First-principles data

1. orthorhombic PbH3Br (Cmc2_1), 7.5 GPa: rVV10 volume 14.8 Å^3/atom
2. orthorhombic TiNbRu2Co2 (Imm2), +0.75% isotropic strain within the (010) plane: r2SCAN meta-GGA volume 13.8 Å^3/atom